First-principles data

cubic TbCu4In (F-43m, #216), zinc dopant on a copper site, substitution level 1/16 by HSE06 -> density of electronic states g(E) within roughly 0.4 eV on either side of the Fermi level 0.192 states/eV per atom, spin polarization near E_F 44.35 %, total spin magnetic moment of the cell 24.68 μ_B, maximum local spin moment 6.093 μ_B
cubic Nb15In (Pm-3m, #221), neutral oxygen interstitial defect, simulation box of 32 atoms by optB88-vdW -> density of electronic states g(E) within roughly 0.4 eV on either side of the Fermi level 1.017 states/eV per atom
tetragonal Ba2Pd3AgSb4 (P-4m2, #115), neutral boron interstitial defect, supercell size: 30 atoms, reference: pure elements by r2SCAN -> formation energy 1.68 eV
Cs2TiF4Cl2 (C2/m) by PBEsol -> unit-cell parameter a 11.25 Å, cell parameter along the b axis 6.851 Å, cell length c 7.155 Å
hexagonal LaAg3Al2 (P6/mmm, #191), indium dopant on an aluminum site, substitution level 1/12 by BLYP -> density of electronic states g(E) within roughly 0.4 eV on either side of the Fermi level 0.594 states/eV per atom
tetragonal CaY2Au3 (P4/mmm, #123), (101) slab, film 10.1 angstroms in thickness by HSE06 -> calculated E_gap 0.00 eV
AlB2-type NbB2 (P6/mmm), La substituting for Nb, 1 in 8 by mBEEF (remark: doubtful: it includes the strain energy of another functional's geometry) -> energy of substitution 3.13 eV
tetragonal W2Cr (I4/mmm, #139) by HSE06 -> density of electronic states g(E) within roughly 0.2 eV on either side of the Fermi level 0.365 states/eV per atom, ⟨v_F⟩ 7.394 10⁵ m/s
monoclinic VPt3S4Se4 (Pm, #6), ultrathin sheet, 1L nanosheet by vdW-DF (remark: doubtful: it includes the strain energy of another functional's geometry) -> formation energy from the elements -0.33 eV per atom
BeZnTe2 (Pmc21) by mBEEF -> hole effective mass (harmonic mean over directions) 0.368 mₑ
monoclinic RhTeCl (C2/m, #12), ultrathin sheet, 1L nanosheet by PBEsol+DMFT -> long-time d-shell moment in the paramagnet (maximum over sites) 0.034 μ_B, max. d-shell μ_inst 1.147 μ_B
FeCo3Pd2 (P3m1) by HSEsol -> density of electronic states g(E) within roughly 0.2 eV on either side of the Fermi level 0.428 states/eV per atom, spin polarization near E_F -47.10 %, maximum local spin moment 3.338 μ_B